Zr₂La₂S₇ (space group Fd3̄m) by MS0 -> E_f -2.0 eV per atom
AgAuCl₆ (space group P312) by GGA-PBEsol -> E_f -0.3 eV per atom
ordered SbSe₁.₅S₀.₅ (space group Cm) by rVV10 -> E_f -0.2 eV per atom
CuLi₂AsS₄ (space group Pc) by GGA-PBEsol -> E_f -0.6 eV per atom
SnMn₃ (space group Pm3̄n) by SevenNet-0 (machine-learned potential) (remark: not the ground state) -> E_f 0.2 eV per atom
AgRhMg₅ (space group P4/mmm) by r²SCAN -> E_f -0.2 eV per atom
CdPbTeSe (space group P4/mmm) by MS2 (remark: doubtful: it includes the strain energy of another functional's geometry) -> E_f -0.3 eV per atom
Cs2RhF5 (space group P4/mmm) by SevenNet-0 (machine-learned potential) -> E_f -2.3 eV per atom
SnTaHfS₆ (space group Cm) by r²SCAN+SOC (remark: doubtful: it includes the strain energy of another functional's geometry) -> E_f -1.1 eV per atom
Sn₂IrRhBa (space group P4/nmm) by DFT-LDA (remark: doubtful: it includes the strain energy of another functional's geometry) -> E_f -0.5 eV per atom
Ag5Sn (space group Amm2) by vdW-DF (remark: doubtful: it includes the strain energy of another functional's geometry) -> E_f 0.1 eV per atom
TaAg2 (space group P6422) by rev-vdW-DF2 (remark: doubtful: it includes the strain energy of another functional's geometry) -> E_f 0.6 eV per atom
V₂ZrSiC₄ (space group P3m1) by HSE (remark: doubtful: it includes the strain energy of another functional's geometry) -> E_f 0.0 eV per atom
Cu6InGe (space group P4/mmm) by DFT-LDA (remark: doubtful: it includes the strain energy of another functional's geometry) -> E_f 0.0 eV per atom
ZnIrBe₂O₆ (space group R3̄) by MACE-MPA-0 (machine-learned potential) -> E_f -1.6 eV per atom
C₂₆H₁₀N₄S₄ (space group P1̄) by r²SCAN+rVV10 -> E_f 0.1 eV per atom
Sn₂GeS₆ (space group P3̄m1) by TPSS (remark: doubtful: it includes the strain energy of another functional's geometry) -> E_f -0.3 eV per atom
Sc3Y2Ga2N7 (space group R3m) by r²SCAN -> E_f -1.5 eV per atom
AlB₆P₇ (space group R3) by HSE -> E_f -0.4 eV per atom
Y₂Se₃ (space group R3̄) by SevenNet-l3i5 (machine-learned potential) -> E_f -1.9 eV per atom
HfMgSi₂O₇ (space group C2) by GGA-PBEsol -> E_f -3.1 eV per atom
Al₄CoY (space group Cmcm) by GGA-PBEsol -> E_f -0.5 eV per atom
GePb8C3 (space group P3m1) by MS2 (remark: doubtful: it includes the strain energy of another functional's geometry) -> E_f 0.9 eV per atom
Al4BP5 (space group R3m) by GGA-PBEsol -> E_f -0.4 eV per atom